compound & symmetry & method & m$_e$* [m_e] \\
\hline
MgLi$_4$N$_3$H$_3$ & No. 44 & r2SCAN meta-GGA & 0.46 \\